Computed values

At the r²SCAN+SOC level, the (110) facet of Y₃PdZn₂ (space group P4/mmm) (5.0 Å film) shows a N(E) within ~0.2 eV of EF of 1.114 states/eV per atom.

According to PBEsol, the (112̄0) facet of BaSrPtGe (space group R3m) (11.0 Å film) has a N(E) within ~0.2 eV of EF of 0.853 states/eV per atom.

According to r²SCAN+SOC, the (010) facet of Mg₂La₃Pt₂AuIn (space group Amm2) (19.7 Å film) has a N(E) within ~0.2 eV of EF of 0.734 states/eV per atom.

At the HSE06 level, Fe₄CoGa₂ (space group R3̄m) shows a N(E) within ~0.2 eV of EF of 0.332 states/eV per atom, a DOS spin polarization near EF of -31.99 % and a largest on-site spin moment of 2.893 Bohr magnetons.

According to v2-sregTM, a (112̄0) surface slab of Ti₂O₃ (about 8 Å thick) has a N(E) within ~0.2 eV of EF of 0.379 states/eV per atom.

According to PBEsol, the (110) surface of ErAg2In (space group Fm-3m) (9.7 Å film) has a N(E) within ~0.2 eV of EF of 2.346 states/eV per atom, a DOS spin polarization near EF of -77.29 % and a largest on-site spin moment of 2.497 Bohr magnetons.

At the r2SCAN level, the (110) facet of NbRh₂Al₃ (space group P4/mmm) (8.3 Å film) shows a N(E) within ~0.2 eV of EF of 0.609 states/eV per atom.

According to r²SCAN+D3(BJ), the (010) facet of V₃Cu (space group Cmmm) (7.8 Å film) has a N(E) within ~0.2 eV of EF of 1.007 states/eV per atom.

According to PBEsol+SOC, the (101̄0) facet of UCuGa (space group P6₃/mmc) (7.9 Å film) has a N(E) within ~0.2 eV of EF of 1.688 states/eV per atom, a largest on-site spin moment of 1.939 Bohr magnetons and a maximum absolute site-resolved orbital moment m_orb of 1.022 Bohr magnetons.

At the v2-sregTM level, NdCuSi (space group P6₃/mmc) shows a N(E) within ~0.2 eV of EF of 0.550 states/eV per atom, a DOS spin polarization near EF of 63.95 % and a largest on-site spin moment of 2.815 Bohr magnetons.

According to PBEsol, the (112̄0) facet of Ni₂Cu₄Al (space group R3m) (5.1 Å film) has a N(E) within ~0.2 eV of EF of 0.794 states/eV per atom, a DOS spin polarization near EF of -34.38 % and a largest on-site spin moment of 0.516 Bohr magnetons.

At the LDA (VWN) level, the (001) facet of VNiGe (space group Pnma) (10.5 Å film) shows a N(E) within ~0.2 eV of EF of 0.875 states/eV per atom.